Computed values

La2Pd4Al3Si (P-4m2), In substituting for Pd (site 2 of 3), 1 in 16 by PET-OMat-S (machine-learned potential) => substitution energy E_sub 1.21 eV
Sb4Te3 (R-3m), P substituting for Te (3-fold site), 1 in 12 by vdW-DF-cx (remark: doubtful: it includes the strain energy of another functional's geometry) => substitution energy E_sub 0.52 eV
N4 Ta1 Ti4 (#87), W on the Ti site, 1/16 substitution by SevenNet-0 (machine-learned potential) => substitution energy E_sub 3.02 eV
Ag2 Al1 Cu1 (#99), Ga on the Al site, 1/8 substitution by PBEsol => substitution energy E_sub 0.31 eV
Ca1 Ge2 Pd5 Y1 (#123), As on the Ge site, 1/8 substitution by MACE-MPA-0 (machine-learned potential) => substitution energy E_sub -0.21 eV
Ni3 Ru1 Si4 Y2 (#115), Mn on the Ni site (4-fold site), 1/12 substitution by PBEsol => substitution energy E_sub 0.85 eV
Ge1 Hf2 O8 Ti1 (#47), Zr on the Ti site, 1/4 substitution by AM05 (remark: doubtful: it includes the strain energy of another functional's geometry) => substitution energy E_sub -0.94 eV
Hf7 N8 Zr1 (#2), O on the N site (site 3 of 4), 1/16 substitution by MACE-MPA-0 (machine-learned potential) => substitution energy E_sub -1.19 eV
Mo3Al2C (P4132), Cd substituting for Al, 1 in 8 by HSE06 => substitution energy E_sub 1.07 eV
potassium bichromate (#15), W on the Cr site, 1/8 substitution by HSE06 => substitution energy E_sub -2.46 eV
Ba1 O9 Si4 (#188), Au on the Si site (6-fold site), 1/8 substitution by PBEsol => substitution energy E_sub 9.96 eV
manganese aluminum (#123), Pb on the Al site, 1/16 substitution by HSE06 (remark: doubtful: it includes the strain energy of another functional's geometry) => substitution energy E_sub 1.62 eV